Calculated properties

SevenNet-l3i5 (machine-learned potential) gives Ti2Pt12ZnGa in #139 a polycrystalline transverse sound velocity of 1.878 km s⁻¹ and a Debye temperature ΘD from the average sound velocity of 253.6 K.
SevenNet-l3i5 (machine-learned potential) predicts that ZrTi5Ga2C2 in #38 has a polycrystalline transverse sound velocity of 3.035 km s⁻¹ and a Debye temperature ΘD from the average sound velocity of 411.3 K.